Computed values

PBEsol gives the α-tungsten monoboride(110) surface in I4_1/amd a surface energy of 2.77 J/m².
r2SCAN predicts that the alpha-diplatinum silicide(112) surface has a surface energy of 1.52 J/m².
r2SCAN gives the kesterite CCdTS(123) surface (remark: may be polar) a surface energy of 0.52 J/m².
r2SCAN+rVV10 gives a (010) slab of potassium copper niobium selenide KCu2NbSe4 in Ama2 a surface energy of 0.22 J/m².
r2SCAN+rVV10 predicts that the (211) surface of In2AsP in I-42d has a surface energy of 0.89 J/m².
r2SCAN+rVV10 gives a (021) slab of cobalt gallium bismuth phosphide CoGa15Bi8P8 in C2 a surface energy of 0.78 J/m².
r2SCAN gives the (11-22) surface of Ti2Ni3Ge in P63/mmc a surface energy of 2.17 J/m².
r2SCAN gives the intermetallic Zr2MnFe3(20-25) surface in R-3m a surface energy of 2.44 J/m².
r2SCAN gives a (101) slab of cobalt manganese oxide Co2Mn3O8 in Pmn2_1 (remark: may be polar) a surface energy of 1.31 J/m².
r2SCAN+rVV10 gives a (11-1) slab of barium ruthenium oxide Ba3RuO6 in P2_1/c a surface energy of 0.73 J/m².
r2SCAN predicts that the cotunnite hafnia(102) surface has a surface energy of 1.49 J/m².
r2SCAN predicts that a (130) slab of zirconium aluminum carbide Zr3AlC in Cmcm has a surface energy of 1.86 J/m².
r2SCAN+rVV10 gives a (011) slab of silver indium iodide AgIn2I3 in Pnma a surface energy of 0.22 J/m².
r2SCAN+rVV10 gives a (101) slab of yttrium platinum germanide YPt3Ge in P4mm a surface energy of 1.74 J/m².
r2SCAN gives the intermetallic GdCo3Ga2(30-31) surface in P6/mmm a surface energy of 1.52 J/m².
r2SCAN gives the intermetallic Mn4Al11(012) surface in P-1 a surface energy of 1.52 J/m².
r2SCAN gives a (201) slab of iron rhodium germanide Fe2Rh5Ge in Pbam a surface energy of 2.06 J/m².
r2SCAN gives the intermetallic Nb6RuZn(113) surface in P4/mmm a surface energy of 2.26 J/m².
r2SCAN gives the (010) surface of TiNb2C3 in Immm a surface energy of 1.66 J/m².
r2SCAN+D4 gives the Au1 Ge1 Te1(100) surface in Pbcn a surface energy of 0.18 J/m².
r2SCAN predicts that the intermetallic ScZr2Co(021) surface in Pnma (spin-paired calculation) has a surface energy of 1.68 J/m².
r2SCAN+rVV10 gives a (310) slab of cadmium zinc sulfide CdZn3S4 in P-43m a surface energy of 0.86 J/m².
r2SCAN gives the intermetallic Zr4Co3Ni(211) surface in Im-3m a surface energy of 2.06 J/m².
PBEsol predicts that a (221) slab of niobium boride Nb3B2 in P4/mbm has a surface energy of 3.41 J/m².